Calculated properties

C4HfTa3 (Cmmm, No. 65)
functional: DFT (r2SCAN)
shear modulus: 228 GPa
Young's modulus: 551 GPa